Computed values

When cadmium hafnate (CdHfO₃) in R-3 (+0.8% equibiaxial strain in (10-10)) is calculated with PET-OMAD-S (machine-learned potential), the volume is 13.1 Å³ per atom.
We ran rev-vdW-DF2 on Ti2Ta4CN5 in P3m1 (remark: doubtful: it includes the strain energy of another functional's geometry) and found that its formation energy is -1.23 eV per atom.
When ZrNbAs in I4/mmm (+0.8% equibiaxial strain in (001)) is calculated with HISS, the lowest optical phonon at the zone centre (negative if imaginary) is 117.5 cm⁻¹.
When ordered MgS₀.₅Te₀.₅ in P3m1 is calculated with SCAN+rVV10, the volume is 27.4 Å³ per atom.
We ran WC on Sc₂AlTl in Fm-3m and found that its density of states within about 0.2 eV of the Fermi level is 0.657 states/eV per atom and its mean Fermi velocity is 2.967 10⁵ m/s.
We ran PBEsol on Sr₂Ca₂Mg₂P₂BiSb in Cm and found that its bulk modulus is 41 GPa.
We ran PET-OMat-S (machine-learned potential) on WRu₂ in P6₃/mmc and found that its volume is 14.6 Å³ per atom.
When magnesium zirconate (MgZrO₃) in Imma is calculated with HSE06+BSE, the binding energy of the lowest direct exciton is 0.487 eV and the refractive index at 589 nm with excitons is 2.078.
We ran LDA+U+SOC on GdScO2 in R-3m (at 12 GPa) and found that its largest spin moment on one atom is 6.807 μB and its largest orbital moment on one atom, in size is 0.015 μB.
When Fe3GeAl2 in P4/mmm is calculated with PET-OMat-S (machine-learned potential), the shear modulus (Hill average) is 88.40 GPa, the Young's modulus (Hill average) is 225.3 GPa, the elastic constant C11 is 250.1 GPa, the elastic constant C12 is 124.3 GPa, the elastic constant C13 is 123.5 GPa and the elastic constant C33 is 256.4 GPa.
When ordered Sr₀.₅Ca₀.₅Al₀.₅Ga₀.₅ in F-43m is calculated with LDA (remark: without LO-TO splitting), the highest zone-center phonon is 200 cm⁻¹.
We ran r²SCAN on Mg₃Sn₂Se₅ in R-3m and found that its calculated band gap is 0.80 eV.
When Si5C4Ge in I-4m2 is calculated with AM05, the formation energy is 0.02 eV per atom.
We ran PBEsol on ordered RbSrAs₀.₅Sb₀.₅ in P4mm and found that its elastic Debye temperature is 139.4 K.
When TiW₂CN₂ in P3m1 is calculated with PET-OMat-S (machine-learned potential), the elastic constant C44 is 153.7 GPa, the Poisson's ratio (Hill average) is 0.250, the longitudinal speed of sound in a polycrystal is 6.822 km/s, the transverse speed of sound in a polycrystal is 3.941 km/s and the elastic Debye temperature is 597.9 K.
We ran PBEsol on NbRhCoNi₃ in R3m (remark: not the ground state) and found that its magnetic moment is 0.29 μB per atom.